{"compound": "Ru(10-15) with adsorbed CH3C(O)NCH", "method": "rev-vdW-DF2", "d_min(C–Ru), adsorbate C to surface Ru [Å]": 2.12, "d_min(N–Ru), adsorbate N to surface Ru [Å]": 2.06, "d_min(O–Ru), adsorbate O to surface Ru [Å]": 2.03, "max. C-H bond length (adsorbate) [Å]": 1.11, "max. C-N bond length (adsorbate) [Å]": 1.40, "C–C bond length in the adsorbate [Å]": 1.50}